DFT results

Calculations on the I2 stacking fault on (0001) in a random wurtzite Zn0.917Mg0.083O alloy (segregation-free) with PBEsol on r²SCAN geometries (remark: the same calculation in r2SCAN missed its lab check) yield a fault energy of 61.5 mJ/m².
Calculations on a single gas-phase pair of neutral Se and Pt atoms (for the lowest-energy unrestricted determinant found) with scalar-relativistic r²SCAN yield a net number of unpaired spins (0.9 Å apart) of 0.00, a net number of unpaired spins (1 Å apart) of 2, a net number of unpaired spins (1.1 Å apart) of 2, a net number of unpaired spins (1.2 Å apart) of 2, a net number of unpaired spins (1.3 Å apart) of 2 and a net number of unpaired spins (1.4 Å apart) of 2.
Calculations on the Si_Hf defect in ordered Hf0.5Zr0.5O2 [#7] (polar orthorhombic phase, Hf and Zr in alternate (001) planes, charge -1, spin 1/2, about C1 symmetry, nucleus: Si with 3 O at 1.67 to 1.70 Å, part of the defect and with the most spin) with r²SCAN on HSE06 geometries (remark: the isotropic part lacks core polarization) yield an isotropic ²⁹Si hyperfine coupling a of -1685 MHz and an axial ²⁹Si hyperfine coupling b (A∥ = a + 2b) of -58.0 MHz.
Calculations on the gas-phase dissociative electron attachment e⁻ + AlH2(OtBu) → AlH(OtBu)⁻ + H with ωB97M-V//ωB97X-D3(BJ) (remark: not checked against measurements) yield a thermochemical threshold energy at 0 K of 2.43 eV.
Calculations on SiH2Cl2 adsorbed on bare NiSi(010), in the setting Pnma, whose b is the shortest axis (coverage 0.89 per nm², reacted: split into SiH2Cl (on Ni and Si) and Cl (on Si), 1 Si-Cl bond opened) with r²SCAN+rVV10 (remark: not checked against measurements; the thin slab distorts; the surface is metastable, as it has a lower form; other products may be lower) yield a reactive adsorption energy from the gas (negative if exothermic) of -1.96 eV.
With HSE06, we obtain for ScAg4 [I4/m] (r2SCAN structure) a product ρλ of resistivity and mean free path (constant mean free path, along a) of 16.3 ×10⁻¹⁶ Ω m², a product ρλ of resistivity and mean free path (constant mean free path, along c) of 15.1 ×10⁻¹⁶ Ω m² and a product ρλ of resistivity and mean free path (constant mean free path, from the conductivity's mean over directions) of 15.9 ×10⁻¹⁶ Ω m².
Calculations on a single C atom inserted into amorphous WSi2 (mean of the supercells, without zero-point correction) with PBEsol on rescaled r²SCAN geometries (remark: not checked against measurements; a cell of the glass isn't fully settled; a learned potential made the glass) yield a solution energy at the most stable site (per atom, from diamond) of 0.33 eV.
Calculations on SiH4(ads) on Si0.5Ge0.5(100)-(2×1)-Cl, with two Cl per dimer, one on each atom (associative (non-dissociative) adsorption at 0.82 nm⁻²) with r²SCAN+rVV10 (remark: not checked against measurements; one random arrangement of the alloy) yield an adsorption energy (negative if bound) of -0.14 eV.
Calculations on a single gas-phase pair of neutral Pt and Pb atoms (lowest state found, V(r)/(Z_1Z_2e²/4πε_0r)) with scalar-relativistic r²SCAN (remark: not checked against measurements) yield a screening function (0.45 Å apart) of 0.0405, a screening function (0.5 Å apart) of 0.0313, a screening function (0.6 Å apart) of 0.0198, a screening function (0.7 Å apart) of 0.0130, a screening function (0.8 Å apart) of 0.00878 and a screening function (0.9 Å apart) of 0.00602.
Calculations on fluorine transfer to the surface (SiF4* → SiF3* + F*) on tetragonal MoSi2(112) with Si termination and an initial F adatom density of 14.5 nm⁻² (simulation cell of 1.24 nm² in the surface plane) with harmonic transition-state theory on r²SCAN+rVV10//rev-vdW-DF2 (remark: the same calculation in rev-vdW-DF2 missed its lab check on clean surfaces' barriers; the surface itself rearranges; the layer rearranges into a higher form than its reference, and a lower one may exist; an adsorbed state may be short-lived; the layer has a lower arrangement that the search missed; counts from the reactant's rearranged layer; the top may be too high, as its layer is in a higher form than the reactant's; may include a further rebuilding of the surface; only an estimate, as no saddle converged) yield a log10 of the backward rate constant in s⁻¹ (300 °C, per site at unit coverages) of -8.4.
With r²SCAN-D4//ωB97X-D3(BJ), we obtain for the gas-phase dissociation SeH(OiPr) → Se(OiPr) + H (remark: not checked against measurements) a bond dissociation energy at 0 K of 2.85 eV.
Calculations on the reaction [C2H2N3]* + Mo(CO)6 → [C2H2N3]Mo(CO)5* + CO at a full inhibitor layer of 1,2,4-triazole (bound by triazole + OH* → C2H2N3* + H2O; 3.4 per nm²) on amorphous SiO2 with 4.1 OH per nm² (1.45 nm² cell, gas at 10 Pa) with transition-state theory on HSE06-D3(BJ)//r²SCAN+rVV10 (remark: not checked against measurements; an unconfirmed saddle; one patch of a glass that a learned potential made; the slab has a lower form; with estimated vibrations) yield a log10 of the net rate per site in s⁻¹, ignoring competing reactions (150 °C) of -10.3, a log10 of the net rate per site in s⁻¹, ignoring competing reactions (250 °C) of -8.3 and a log10 of the net rate per site in s⁻¹, ignoring competing reactions (350 °C) of -6.9.